First-principles data

Crystal & Symmetry & System & Method & Valence band maximum below the vacuum level [eV] \\
\hline
NaS$_2$(001) surface & I$\bar{4}$2d, tetragonal & 2 S termination above Na, 2 S and 2 Na, from the bulk band edges & DFT-HSE06 & 6.1 \\
Hf$_2$Pd$_2$InSb(001) surface & I$\bar{4}$2d, tetragonal & 2 Pd termination above Hf$_2$InSb, from the bulk band edges & DFT-r2SCAN & 4.3 \\